- ordered BaSi0.25Ge0.75 (Cm, monoclinic), +1.6% [010] uniaxial strain, lateral dimensions fixed: r2SCAN meta-GGA ⟨dNN⟩ 3.031 angstrom, minimum distance from Ge to its nearest neighbors 2.589 angstrom, first-shell Ge bond distance (max.) 2.692 angstrom
- Zr2Ag2Mg3Sn intermetallic (Fmmm, orthorhombic), constrained to the Zr2Ag2In3Sn lattice: r2SCAN meta-GGA ⟨dNN⟩ 3.045 angstrom, mean bond length between the Mg site and its 12 nearest neighbours 3.090 angstrom
- beryllium osmium germanide (Be4OsGe) (F-43m, cubic), constrained to the Be4FeGe lattice: r2SCAN meta-GGA ⟨dNN⟩ 2.217 angstrom, mean bond length between the Os site and its 16 nearest neighbours 2.488 angstrom
- vanadium titanium carbide (VTi2C2) (P63/mmc, hexagonal), constrained to the HfTi2C2 lattice: DFT (PBEsol) ⟨dNN⟩ 2.095 angstrom, mean bond length between the V site and its 6 nearest neighbours 2.176 angstrom
- europium gold germanide (Eu2AuGe) (Fm-3m, cubic), +1.5% shear deformation between [001] and [110]: DFT (PBEsol) ⟨dNN⟩ 3.133 angstrom, minimum distance from Eu to its nearest neighbors 3.133 angstrom, first-shell Eu bond distance (max.) 3.178 angstrom
- hafnium tantalum selenide (HfTa2Se4) (C2/m, monoclinic), constrained to the TiTa2Se4 lattice: r2SCAN meta-GGA ⟨dNN⟩ 2.606 angstrom, mean bond length between the Hf site and its 6 nearest neighbours 2.664 angstrom
- PdSi (C2/m), on the lattice of NiSi: r2SCAN meta-GGA ⟨dNN⟩ 2.289 angstrom, first-shell ⟨d⟩ at the Pd site 2.452 angstrom
- ScZrSnN (P-6m2), on the lattice of ScTiSnN: r2SCAN meta-GGA ⟨dNN⟩ 2.384 angstrom, mean bond length between the Zr site and its 3 nearest neighbours 2.263 angstrom
- Fe3Pt2Pd intermetallic (P4/mmm, tetragonal), 120° spin spiral: DFT (PBEsol) ⟨dNN⟩ 2.652 angstrom
- TaPtSe3Te (Cm), +2% biaxial strain in the (100) plane, other dimensions held: r2SCAN+D3(BJ) ⟨dNN⟩ 2.551 angstrom, minimum distance from Ta to its nearest neighbors 2.450 angstrom, first-shell Ta bond distance (max.) 3.181 angstrom
- barium silver mercury antimonide (Ba2AgHg4Sb3) (P-4m2, tetragonal), constrained to the Ba2AgAu4Sb3 lattice: r2SCAN meta-GGA ⟨dNN⟩ 2.928 angstrom, first-shell ⟨d⟩ at the Hg site 2.798 angstrom
- KGaGeO4 (I-4), -3% uniaxial strain along [110], other dimensions held: r2SCAN meta-GGA ⟨dNN⟩ 1.871 angstrom, minimum distance from Ge to its nearest neighbors 1.718 angstrom, first-shell Ge bond distance (max.) 1.801 angstrom